Computed values

According to HSE06, Nb2VCN2 (Pm) has a mean density of states in a window of roughly ±0.4 eV centred on EF of 0.368 states/eV per atom.
At the r2SCAN level, the neutral oxygen interstitial (O_i) in Sr2Zn3Ga4Ge (#115) (periodic cell with 30 atoms) shows a mean density of states in a window of roughly ±0.4 eV centred on EF of 0.287 states/eV per atom.